Calculated properties

Calculations on NbS2 [P63/mmc] with optB88-vdW (remark: doubtful) yield an electronic density of states near the Fermi level (within about 0.4 eV) of 0.682 states/eV per atom.
With TPSS, we obtain for pyrite-type PtSb2 an electronic density of states near the Fermi level (within about 0.4 eV) of 0.189 states/eV per atom.